Calculated properties

| Compound | Symmetry | Functional | Remark | Energy relative to the composition-weighted average of CoPd2Ni and PtPd2Ni in their R3m forms [meV atom⁻¹] |
|---|---|---|---|---|
| CoPt3Pd8Ni4 | R3m | DFT-PBEsol | doubtful: the cell and its end members may not have kept one structure | 1.784 |